| Formula | Space group | Method | Electronic permittivity | Lowest optical vibration at Γ [cm⁻¹] | Highest vibration at Γ, with the longitudinal shift [cm⁻¹] |
|---|---|---|---|---|---|
| tetragonal PbLa₂Se₄ | #122 | HSEsol | 9.61 | 33 | 205 |